Calculated properties

According to r²SCAN, In₂Ni (I4/mcm, no. 140) has a lowest optical phonon at the zone centre (negative if imaginary) of 72.11 cm⁻¹.
When TiAl (phase not stated) at ambient pressure is measured, the resistivity is 48.5 μΩ cm (fused sample). At the PBEsol level, γ-TiAl (P4/mmm, no. 123) (at 20 GPa) shows a lowest optical phonon at the zone centre (negative if imaginary) of 320.6 cm⁻¹, a resistivity from phonons at 300 K (in the basal plane) of 13.52 μΩ cm, a resistivity from phonons at 300 K (along c) of 24.75 μΩ cm, an electron-phonon coupling constant λ of 0.459 and an electrons' mean free path at 300 K of 5.662 nm.
According to r²SCAN, WMoC (I-4m2, no. 119) has a lowest optical phonon at the zone centre (negative if imaginary) of 128.7 cm⁻¹.
According to MACE-MPA-0 (machine-learned potential), TiNbCN (P4/mmm, no. 123) has a lowest optical phonon at the zone centre (negative if imaginary) of 168.6 cm⁻¹.